Formula, Case, Functional, Result
gaseous ZnMe2(NH3), name: amminedimethylzinc, ωB97M-V//ωB97X-D3(BJ), C 2p component of the MO emptied upon vertical ionization 86 %; C 2s component of the MO emptied upon vertical ionization 7 %; weight of the vertical-ionisation hole orbital outside the span of the occupied free-atom shells 4 %; root-mean-square (RMS) radius of the orbital from which the electron is removed in vertical ionization 2.0 Å
gaseous W(iPr)F5, name: pentafluoro(isopropyl)tungsten, ωB97M-V//ωB97X-D3(BJ), C 2p component of the MO emptied upon vertical ionization 45 %; W 5d component of the MO emptied upon vertical ionization 20 %; H 1s component of the MO emptied upon vertical ionization 15 %; F 2p component of the MO emptied upon vertical ionization 14 %; root-mean-square (RMS) radius of the orbital from which the electron is removed in vertical ionization 1.9 Å
gaseous CH2tBu, name: neopentyl radical, ωB97M-V//ωB97X-D3(BJ), C 2p component of the MO emptied upon vertical ionization 95 %; root-mean-square (RMS) radius of the orbital from which the electron is removed in vertical ionization 1.4 Å
gaseous CH2OH, name: hydroxymethyl radical, ωB97M-V//ωB97X-D3(BJ), C 2p component of the MO emptied upon vertical ionization 73 %; O 2p component of the MO emptied upon vertical ionization 22 %; root-mean-square (RMS) radius of the orbital from which the electron is removed in vertical ionization 1.3 Å
gaseous InCp, name: (cyclopentadienyl)indium, ωB97M-V//ωB97X-D3(BJ), C 2p component of the MO emptied upon vertical ionization 91 %; In 5p component of the MO emptied upon vertical ionization 6 %; root-mean-square (RMS) radius of the orbital from which the electron is removed in vertical ionization 1.8 Å
gaseous c-C4H8, name: cyclobutane, ωB97M-V//ωB97X-D3(BJ), C 2p component of the MO emptied upon vertical ionization 80 %; H 1s component of the MO emptied upon vertical ionization 17 %; root-mean-square (RMS) radius of the orbital from which the electron is removed in vertical ionization 1.6 Å
gaseous Zn(OSiMe3)2, name: bis(trimethylsiloxo)zinc, ωB97M-V//ωB97X-D3(BJ), C 2p component of the MO emptied upon vertical ionization 43 %; O 2p component of the MO emptied upon vertical ionization 42 %; root-mean-square (RMS) radius of the orbital from which the electron is removed in vertical ionization 2.2 Å
gaseous CH2FCH2, name: 2-fluoroethyl radical, ωB97M-V//ωB97X-D3(BJ), C 2p component of the MO emptied upon vertical ionization 87 %; H 1s component of the MO emptied upon vertical ionization 10 %; root-mean-square (RMS) radius of the orbital from which the electron is removed in vertical ionization 1.3 Å
gaseous Ta(vinyl)F4, name: tetrafluoro(vinyl)tantalum, ωB97M-V//ωB97X-D3(BJ), C 2p component of the MO emptied upon vertical ionization 90 %; weight of the vertical-ionisation hole orbital outside the span of the occupied free-atom shells 4 %; root-mean-square (RMS) radius of the orbital from which the electron is removed in vertical ionization 1.4 Å
gaseous InH2Me, name: dihydrido(methyl)indium, ωB97M-V//ωB97X-D3(BJ), C 2p component of the MO emptied upon vertical ionization 56 %; H 1s component of the MO emptied upon vertical ionization 22 %; In 5p component of the MO emptied upon vertical ionization 16 %; root-mean-square (RMS) radius of the orbital from which the electron is removed in vertical ionization 1.8 Å
gaseous GaMe2(acac), name: (acetylacetonato)dimethylgallium, ωB97M-V//ωB97X-D3(BJ), C 2p component of the MO emptied upon vertical ionization 62 %; O 2p component of the MO emptied upon vertical ionization 32 %; root-mean-square (RMS) radius of the orbital from which the electron is removed in vertical ionization 2.2 Å
gaseous ZnEt2(OMe2), name: (dimethyl ether)diethylzinc, ωB97M-V//ωB97X-D3(BJ), C 2p component of the MO emptied upon vertical ionization 79 %; H 1s component of the MO emptied upon vertical ionization 10 %; C 2s component of the MO emptied upon vertical ionization 6 %; weight of the vertical-ionisation hole orbital outside the span of the occupied free-atom shells 5 %; root-mean-square (RMS) radius of the orbital from which the electron is removed in vertical ionization 2.3 Å
gaseous AuMe(PMe3), name: methyl(trimethylphosphine)gold, ωB97M-V//ωB97X-D3(BJ), C 2p component of the MO emptied upon vertical ionization 55 %; Au 6s component of the MO emptied upon vertical ionization 23 %; Au 5d component of the MO emptied upon vertical ionization 10 %; root-mean-square (RMS) radius of the orbital from which the electron is removed in vertical ionization 1.8 Å
gaseous B(CH2Ph)Cl2, name: (benzyl)dichloroborane, ωB97M-V//ωB97X-D3(BJ), C 2p component of the MO emptied upon vertical ionization 92 %; root-mean-square (RMS) radius of the orbital from which the electron is removed in vertical ionization 2.0 Å
gaseous Ga(EtCp), name: (ethylcyclopentadienyl)gallium, ωB97M-V//ωB97X-D3(BJ), C 2p component of the MO emptied upon vertical ionization 87 %; Ga 4p component of the MO emptied upon vertical ionization 7 %; root-mean-square (RMS) radius of the orbital from which the electron is removed in vertical ionization 1.9 Å
gaseous GeH3(iPr), name: isopropylgermane, ωB97M-V//ωB97X-D3(BJ), C 2p component of the MO emptied upon vertical ionization 49 %; H 1s component of the MO emptied upon vertical ionization 26 %; Ge 4p component of the MO emptied upon vertical ionization 22 %; root-mean-square (RMS) radius of the orbital from which the electron is removed in vertical ionization 1.9 Å
gaseous Ir(MeCp)(C4H6), name: (butadiene)(methylcyclopentadienyl)iridium, ωB97M-V//ωB97X-D3(BJ), C 2p component of the MO emptied upon vertical ionization 48 %; Ir 5d component of the MO emptied upon vertical ionization 44 %; H 1s component of the MO emptied upon vertical ionization 5 %; root-mean-square (RMS) radius of the orbital from which the electron is removed in vertical ionization 1.9 Å
gaseous In(acac), name: (acetylacetonato)indium, ωB97M-V//ωB97X-D3(BJ), C 2p component of the MO emptied upon vertical ionization 61 %; O 2p component of the MO emptied upon vertical ionization 33 %; root-mean-square (RMS) radius of the orbital from which the electron is removed in vertical ionization 1.7 Å
gaseous W(vinyl)Cl5, name: pentachloro(vinyl)tungsten, ωB97M-V//ωB97X-D3(BJ), C 2p component of the MO emptied upon vertical ionization 81 %; Cl 3p component of the MO emptied upon vertical ionization 15 %; root-mean-square (RMS) radius of the orbital from which the electron is removed in vertical ionization 1.7 Å
gaseous HfH(iPr)3, name: hydridotriisopropylhafnium, ωB97M-V//ωB97X-D3(BJ), C 2p component of the MO emptied upon vertical ionization 59 %; H 1s component of the MO emptied upon vertical ionization 17 %; Hf 5d component of the MO emptied upon vertical ionization 17 %; root-mean-square (RMS) radius of the orbital from which the electron is removed in vertical ionization 1.7 Å